| crystal | symmetry | functional | mean separation ⟨d⟩ between tantalum and its 14 closest neighbors [Å] |
|---|---|---|---|
| Mn6Nb2TaV3 | Cmmm | DFT-r2SCAN | 2.757 |
| Hf2SnTa | Ama2 | DFT-r2SCAN | 3.172 |